DFT results

Na₂GeBr₂Cl₂ (Cmmm), uniaxial strain ∥ [010]: +3%
functional: AM05
strain energy E_s: 1.713 meV atom⁻¹
stress along the uniaxial loading direction (positive for tension): 0.721 GPa

SiC (I2₁2₁2₁), (001) biaxial strain, ε = -1%
functional: Tersoff (force field)
remark: doubtful: it relaxed to a cell whose proportions differ from the given one's by over 8%
strain energy E_s: 2.502 meV atom⁻¹
mean in-plane stress (negative in compression): -3.622 GPa

CaIn₂SnO₆ (R3), under biaxial strain of +1.5% in the (10-10) plane, other dimensions fixed
functional: PBEsol
strain energy E_s: 5.719 meV atom⁻¹
mean in-plane stress (negative in compression): 4.549 GPa

Pt2AgAu (P2/m), +1% biaxial strain in the (001) plane
functional: EAM (force field)
strain energy E_s: 2.465 meV atom⁻¹
mean in-plane stress (negative in compression): 2.467 GPa

AlB₂N₃ (I-4m2), under biaxial strain of +1% in the (001) plane, other dimensions fixed
functional: LDA
strain energy E_s: 3.295 meV atom⁻¹
mean in-plane stress (negative in compression): 7.215 GPa

K₂S₂O₅ (P2₁/m), under biaxial strain of -2.25% in the (001) plane, other dimensions fixed
functional: r2SCAN
strain energy E_s: 4.244 meV atom⁻¹
mean in-plane stress (negative in compression): -1.839 GPa

MgSe (P4₂/mnm), (100) biaxial strain, ε = -0.8%
functional: PBEsol
strain energy E_s: 0.143 meV atom⁻¹
mean in-plane stress (negative in compression): -0.130 GPa

rhombohedral BaTiO₃ (R3m), (0001) biaxial strain, ε = +1.6%
functional: r2SCAN
strain energy E_s: 6.370 meV atom⁻¹
mean in-plane stress (negative in compression): 4.706 GPa

BaCaIn₂Al₂Te₈ (P422), (001) biaxial strain, ε = -2%
functional: OFR2
strain energy E_s: 5.415 meV atom⁻¹
mean in-plane stress (negative in compression): -1.159 GPa

CaC2-type SrC₂, (001) biaxial strain, ε = -4.5%
functional: MACE-MPA-0+D3(BJ) (machine-learned potential)
strain energy E_s: 44.63 meV atom⁻¹
mean in-plane stress (negative in compression): -9.614 GPa

Ag2In (Cmcm), -0.75% biaxial strain in the (001) plane
functional: SevenNet-0 (machine-learned potential)
strain energy E_s: 0.410 meV atom⁻¹
mean in-plane stress (negative in compression): -0.432 GPa

Cd₂Sn₂AsSb₃ (C2), uniaxial strain ∥ [100]: +1.5%
functional: GAM
strain energy E_s: 0.920 meV atom⁻¹
stress along the uniaxial loading direction (positive for tension): 0.605 GPa